Calculated properties

Calculations on NaLaAsI in P4/mmm with GW (G0W0@PBE) yield a calculated lowest direct bandgap of 0.263 eV.
Calculations on scheelite-type silver perrhenate (biaxially strained by +3.6% in the (100) plane, cell otherwise fixed) with HSE06@PBE yield a calculated lowest direct bandgap of 4.212 eV.
With mBJ, we obtain for tetragonal In₂PAs in P4̄m2 a calculated lowest direct bandgap of 1.102 eV.
Calculations on Cu3TaSe4 in P-43m (on the lattice of Cu3TaS4) with HSE yield a calculated lowest direct bandgap of 2.656 eV.
Experimentally, GaN (P63mc) has a band gap of 3.39 eV (bulk). Calculations on wurtzite gallium nitride with PBE0 yield a calculated lowest direct bandgap of 3.936 eV.
With GGA-PBEsol, we obtain for trigonal Al₃As₂Sb in P3m1 a calculated lowest direct bandgap of 0.647 eV.
With HSE06@PBE, we obtain for smithsonite (zinc carbonate) (biaxially strained by -3% in the (101̄0) plane, cell otherwise fixed) a calculated lowest direct bandgap of 6.877 eV.
Calculations on orthorhombic SiGe₃O₈ in Immm (under biaxial strain of -1% in the (001) plane) with HSE06@PBE yield a calculated lowest direct bandgap of 4.027 eV.